DFT results

We ran AM05 on trigonal Hg2Mg2S3Se [P3m1] and found that its cell volume per atom is 25.1 Å^3/atom.
When monoclinic HfZrSe2Te2 [Pm] (-2% uniaxial strain along [010]) is calculated with PBE+D3(BJ), the cell volume per atom is 26.2 Å^3/atom.
When tetragonal hafnium titanium oxide (HfTiO4) [I41/amd] is calculated with BLYP, the cell volume per atom is 12.7 Å^3/atom.
When rhombohedral B5NP2As2 [R3m] is calculated with GFN1-xTB (tight binding), the cell volume per atom is 11.2 Å^3/atom.